M06-HF predicts that orthorhombic Mn2MgO4 (Fddd) has a computed widest gap near the Fermi level of 11.82 eV, a computed gap between filled and empty levels of 11.82 eV and a largest spin moment on one atom of 3.753 μB.